Within r2SCAN+rVV10, an O atom (in C10H10Co2O4; bonded to C; O-C 1.18 Å; one of 2 alike) of reacted dicobalt hexacarbonyl tert-butylacetylene (split into C10H10Co2O4 (on Ir), CO (on Ir and O) and CO2 (with O from the slab, with no bond to the surface)) on Ir(111) with one fcc-bound O atom per four top-layer Ir atoms (2×2 periodicity) (at a coverage of 0.98/nm²) (remark: other products may be lower) is found to have a z − z(top heavy atom of the adsorbate-free surface) of 1.6 Å.
An O atom (bonded to C; O-C 1.15 Å; one of 2 alike) of intact adsorbed Co(CO)3(NO) on clean Si(100)-p(2×2) surface with asymmetric dimers (at a coverage of 0.85/nm²) was studied in r2SCAN+rVV10, where its z − z(top heavy atom of the adsorbate-free surface) equals 2.5 Å.
Within r2SCAN+rVV10, an O atom (bonded to C, and to Hf of the surface; O-C 1.28 Å, O-surface Hf 2.22 Å) of intact adsorbed Mo(CO)6 on HfO2(-111) (monoclinic, hydroxylated, 2.3 terminal OH nm⁻² + 2.3 bridging OH nm⁻²) (at a coverage of 0.76/nm²) (remark: a bond of the surface opens) is found to have a z − z(top heavy atom of the adsorbate-free surface) of 0.6 Å.
Within r2SCAN+rVV10, an F atom (in F5Mo; bonded to Mo; F-Mo 1.90 Å; one of 4 alike) of the adsorbed product of the step N-H* + MoF6 → N-MoF5* + HF on β-Si3N4(0001) with 6.0 NH2 and 6.0 NH per nm² (coverage 0.67 per nm²) (remark: the product may have lower forms) is found to have a z − z(top heavy atom of the adsorbate-free surface) of 1.5 Å.
Within r2SCAN+rVV10, a Mo atom (bonded to 2 O and 2 Cl, and to O and Mo of the surface) of intact adsorbed MoO2Cl2 on p(2×1)-O/Mo(110) (0.5 ML, threefold hollow) (at a coverage of 0.89/nm²) (remark: partly dissociated, with a bond stretched by over 18%) is found to have a z − z(top heavy atom of the adsorbate-free surface) of 1.3 Å.
An F atom (in F5W; bonded to W; F-W 1.89 Å) of reacted WF6 (split into F5W (on Si) and F (on Si)) on bare NiSi(010), in the setting Pnma, whose b is the shortest axis (coverage 0.89 per nm²) was studied in r2SCAN+rVV10 (remark: the thin slab distorts; the surface is metastable, as it has a lower form; other products may be lower), where its z − z(top heavy atom of the adsorbate-free surface) equals 2.0 Å.
An F atom (in C4F4; bonded to C; F-C 1.35 Å; one of 2 alike) of reacted hexafluorobutadiene (split into C4F4 (on O and Zr) and 2 × F (on Zr)) on bare monoclinic ZrO2(-111) (coverage 0.75 per nm²) was studied in r2SCAN+rVV10 (remark: other products may be lower), where its z − z(top heavy atom of the adsorbate-free surface) equals 2.9 Å.
Within r2SCAN+rVV10, a Cl atom (in CH3Cl2HfO; bonded to Hf; Cl-Hf 2.39 Å) of the adsorbed product of the step O-HfCl3* + MeOH → O-HfCl2(OMe)* + HCl (earlier: HfCl4 binds at O-H and loses Cl as HCl) on α-cristobalite SiO2 (101) with silanol number αOH = 4.9 nm⁻² (single silanols) (at a coverage of 0.61/nm²) (remark: the product may have lower forms) is found to have a z − z(top heavy atom of the adsorbate-free surface) of 2.2 Å.
Within r2SCAN+rVV10, an F atom (bonded to Mo; F-Mo 1.85 Å) of intact adsorbed MoF6 on clean Rh(111) surface (at a coverage of 1.01/nm²) is found to have a z − z(top heavy atom of the adsorbate-free surface) of 2.9 Å.
A C atom (in C8H10O2Ru; bonded to O and Ru, and to 3 W of the surface; C-O 1.31 Å, C-Ru 2.03 Å, C-surface W 2.19 to 2.33 Å) of reacted tricarbonyl(2,3-dimethylbutadiene)ruthenium (split into C8H10O2Ru (on W) and CO (on W)) on clean W(110) surface (at a coverage of 0.88/nm²) was studied in r2SCAN+rVV10 (remark: other products may be lower), where its z − z(top heavy atom of the adsorbate-free surface) equals 1.6 Å.
Within r2SCAN+rVV10, an N atom (in C8H24N4Ta; bonded to 2 C and Ta; N-C 1.44 to 1.46 Å, N-Ta 2.04 Å) of reacted Ta(NMe2)5 (split into C8H24N4Ta (on Si and Ti) and C2H6N (on Ti)) on pristine C54 TiSi2(001) (at a coverage of 0.64/nm²) (remark: the thin slab distorts; the surface is metastable, as it has a lower form; other products may be lower) is found to have a z − z(top heavy atom of the adsorbate-free surface) of 2.9 Å.
A C atom (bonded to O and 2 C, and to Cu of the surface; C-O 1.44 Å, C-C 1.47 to 1.52 Å, C-surface Cu 2.05 Å) of intact adsorbed hexafluoroacetylacetone (enol) on clean Cu(111) surface (at a coverage of 1.14/nm²) was studied in r2SCAN+rVV10, where its z − z(top heavy atom of the adsorbate-free surface) equals 2.0 Å.
An O atom (bonded to C and Si, and to Al of the surface; O-C 1.44 Å, O-Si 1.95 Å, O-surface Al 1.85 Å; one of 2 alike) of intact adsorbed Si(OEt)4 on pristine NiAl(110) (at a coverage of 1.08/nm²) was studied in r2SCAN+rVV10 (remark: partly dissociated, with a bond stretched by over 18%), where its z − z(top heavy atom of the adsorbate-free surface) equals 1.9 Å.
Within r2SCAN+rVV10, an F atom (bonded to Al of the surface; F-surface Al 1.69 Å; one of 2 alike) of reacted SF6 (split into F3S (on N) and 3 × F (on Al)) on pristine AlN(10-10) (at a coverage of 1.08/nm²) (remark: other products may be lower) is found to have a z − z(top heavy atom of the adsorbate-free surface) of 1.6 Å.
An N atom (bonded to 2 C and Zr, and to Ga of the surface; N-C 1.47 to 1.48 Å, N-Zr 2.26 Å, N-surface Ga 2.07 Å) of intact adsorbed ZrCp(NMe2)3 on a-InGaZnO4 (6.9 OH/nm²) (at a coverage of 0.86/nm²) was studied in r2SCAN+rVV10 (remark: one small patch, and a learned potential made the glass; the surface is metastable, as it has a lower form; at best metastable, as a reacted form is lower), where its z − z(top heavy atom of the adsorbate-free surface) equals 1.1 Å.
A Cl atom (bonded to In; Cl-In 2.45 Å) of intact adsorbed InCl3 on amorphous Al2O3 with 7.2 OH per nm² (coverage 0.90 per nm²) was studied in r2SCAN+rVV10 (remark: one small patch, and a learned potential made the glass; the surface is metastable, as it has a lower form; a bond of the surface opens), where its z − z(top heavy atom of the adsorbate-free surface) equals -0.1 Å.